crystal & space group & functional & volume [Å^3/atom] \\
\hline
In$_{2}$B$_{2}$PSbAs$_{2}$ & #6 & r2SCAN & 20.8 \\
hR24-WB$_{3}$ & - & HISS+SOC & 9.0 \\